DFT results

Li2FeN2 in Ibam, (010) surface
functional: DFT-PBEsol
E_vac − EF: 2.61 eV

rhombohedral Ta3B(01-15) surface in R-3c
functional: DFT (r2SCAN)
E_vac − EF: 3.78 eV

rhombohedral Ga4Fe9Sc2Si2(0001) surface in R-3m
functional: DFT (r2SCAN)
E_vac − EF: 4.93 eV

tetragonal Mn4NbTiSb2(1 1 3) surface in P4/mmm
functional: DFT (r2SCAN)
E_vac − EF: 3.96 eV

cubic copper disulfide(2 1 0) surface in Pa-3
functional: r2SCAN+rVV10
E_vac − EF: 5.42 eV

orthorhombic NiMn2(0 1 3) surface in Pnma
functional: DFT (r2SCAN)
E_vac − EF: 4.46 eV

orthorhombic Ti4N(2 0 1) surface in Cmmm
functional: DFT (r2SCAN)
E_vac − EF: 4.25 eV

orthorhombic Mn2VC(3 0 1) surface in Pnma
functional: DFT (r2SCAN)
E_vac − EF: 4.11 eV